Within DFT (PBE), RbNiCl3 [Pm-3m] is found to have an enthalpy of formation of -1.17 eV/atom.
Within DFT (PBE), Ti$_{5}$Rh intermetallic [C2/m, No. 12] is found to have a net magnetization of 0.00 μB/atom.
Ba$_{3}$Ir$_{4}$In$_{4}$ intermetallic [I$\bar{4}$3m, No. 217] was studied in DFT (r2SCAN), where its compression modulus equals 83 GPa.
rhombohedral FeF$_{3}$ [R$\bar{3}$c, No. 167] was studied in G0W0@HSE06, where its G0W0/HSE06 lowest spin-allowed direct bandgap equals 7.99 eV, its spin splitting of the conduction band edge (HSE06+G0W0) equals 0.00 eV, its QP energy gap E$_{g}$ from HSE06-based G0W0 equals 7.98 eV and its VBM exchange splitting ΔE$_{ex}$ (G₀W₀/HSE06) equals 0.00 eV.
Within DFT (r2SCAN), V3ReB4 [Pmm2] is found to have a net magnetization of 0.00 μB/atom.
Within DFT (PBE), Na$_{3}$NbSe$_{4}$ (sodium niobium selenide) [Pmn2$_{1}$, No. 31] is found to have a calculated min. direct gap of 2.17 eV.
Within r²SCANh, ZnSrOSe [P6$_{3}$mc, No. 186] is found to have an enthalpy of formation of -2.03 eV/atom.
In the lab, BaVS3 (hexagonal, P63/mmc) shows a density of 4.28 g/cm³ (X-ray diffraction). Within DFT (r2SCAN), BaVS3 [Cc] is found to have a calculated density of 3.98 g cm⁻³, a decomposition energy (negative if stable) of 6 meV atom⁻¹ and an atomization energy per atom of 4.78 eV/atom.
Within r²SCAN+rVV10, WSeBr$_{4}$ [P$\bar{1}$, No. 2] is found to have a calculated density of 5.38 g cm⁻³, a decomposition energy (negative if stable) of 14 meV atom⁻¹ and an atomization energy per atom of 3.35 eV/atom.
Within hybrid DFT (HSE06), Cs$_{2}$PbTa$_{2}$O$_{7}$ (cesium lead tantalum oxide) [Imm2, No. 44] is found to have a calculated energy gap of 4.10 eV.
Within r²SCAN+U, Ge2V3O10 [P42/mnm] is found to have a calculated energy gap of 1.17 eV.
Within hybrid DFT (HSE06), CdZnO$_{4}$H$_{4}$ [Pm, No. 6] is found to have a calculated min. direct gap of 3.85 eV.
Within DFT (r2SCAN), Y$_{12}$Ni$_{5}$Si$_{2}$ (yttrium nickel silicide) [Imm2, No. 44] is found to have a calculated energy gap of 0.00 eV.
Within r²SCAN+D4, Te$_{6}$Br$_{2}$Cl$_{2}$ [P$\bar{1}$, No. 2] is found to have a net magnetization of 0.00 μB/atom.
Within DFT (PBE), Rb$_{2}$SrSn$_{4}$ intermetallic [P6$_{3}$mc, No. 186] (spin polarization neglected) is found to have a calculated density of 4.45 g cm⁻³ and an atomization energy per atom of 2.60 eV/atom.
Within BEEF-vdW, MgBe2S4 [Pnnm] (compare: mixture) is found to have a DFT formation energy E$_{form}$ (BEEF-vdW) of -0.992 eV/atom, a σ(ΔE$_{f}$) over the BEEF-vdW ensemble of 0.192 eV/atom, an uncertainty in the energy above the competing-phase mixture of 23 meV atom⁻¹ and an ensemble fraction with E < E(competing-phase mixture) of 1 %.
Within DFT (r2SCAN), Na$_{2}$Li$_{3}$AuS$_{3}$ (sodium lithium gold sulfide) [Aem2, No. 39] is found to have a mean atomic volume of 18.2 Å^3/atom.
Within r²SCAN+U, Na2FeO3 [C2] is found to have a net magnetization of 0.00 μB/atom.
Ta$_{4}$ScC$_{3}$F [P$\bar{3}$m1, No. 164] was studied in r²SCAN+rVV10, where its ħω_p (minimum over directions) equals 0.08 eV, its largest plasma energy ħω_p along any direction equals 2.75 eV, its root-mean-square Fermi speed ⟨v_F²⟩^(1/2) equals 3.53 10⁵ m/s, its ρ$_{0λ}$ equals 43.8 10⁻¹⁶ Ω m², its resistivity times electron mean free path along the axis where the product is smallest equals 29.2 10⁻¹⁶ Ω m² and its signed spin polarisation of the current (majority +, minority −) equals 0.0 %.
rock-salt CaSe [Fm-3m] was studied in vdW-DF-cx, where its mean atomic volume equals 25.5 Å^3/atom.
Within DFT (PBE), Gd$_{4}$Cu$_{5}$Zn$_{3}$ intermetallic [Pm, No. 6] is found to have a shear modulus of 22.2 GPa and a modulus of elasticity of 60 GPa.
Within DFT (r2SCAN), Li2CaH4 [Cmmm] is found to have a mean atomic volume of 10.9 Å^3/atom.
Rb$_{2}$CuRhBr$_{6}$ (rubidium copper rhodium bromide) [Fm$\bar{3}$m, No. 225] was studied in HSEsol, where its mean atomic volume equals 26.7 Å^3/atom.
Within DFT (r2SCAN), Hg3CdSb4 [P-1] (no spin) is found to have a calculated density of 8.35 g cm⁻³, an atomization energy per atom of 1.58 eV/atom and an electronic DOS g(E$_{F}$) of 0.03 per eV per atom.